With r²SCAN, we obtain for Pd3NiZrHf2As4 in Pm a states at the Fermi level per eV per atom of its element (Hf 5d) of 0.15, a states at the Fermi level per eV per atom of its element (Zr 4d) of 0.21, a states at the Fermi level per eV per atom of its element (Ni 3d) of 0.12, a states at the Fermi level per eV per atom of its element (Pd 4d) of 0.057, a states at the Fermi level per eV per atom of its element (As 4s) of 0.004 and a states at the Fermi level per eV per atom of its element (As 4p) of 0.054. With r²SCAN, we obtain for Al5InCa4Sr in P-6m2 a states at the Fermi level per eV per atom of its element (Sr 4d) of 0.54, a states at the Fermi level per eV per atom of its element (Ca 3d) of 0.37, a states at the Fermi level per eV per atom of its element (In 5s) of 0.016, a states at the Fermi level per eV per atom of its element (In 5p) of 1.30 and a states at the Fermi level per eV per atom of its element (Al 3p) of 0.30. Calculations on Al5Zn7Sr in Imm2 with r²SCAN yield a states at the Fermi level per eV per atom of its element (Sr 4d) of 0.31, a states at the Fermi level per eV per atom of its element (Zn 3d) of 0.010 and a states at the Fermi level per eV per atom of its element (Al 3p) of 0.24. With r²SCAN, we obtain for La2Ni4SnP3 in P-4m2 a states at the Fermi level per eV per atom of its element (La 5d) of 0.47, a states at the Fermi level per eV per atom of its element (La 4f) of 0.099, a states at the Fermi level per eV per atom of its element (Ni 3d) of 0.68, a states at the Fermi level per eV per atom of its element (Sn 5s) of 0.11, a states at the Fermi level per eV per atom of its element (Sn 5p) of 0.26 and a states at the Fermi level per eV per atom of its element (P 3p) of 0.37.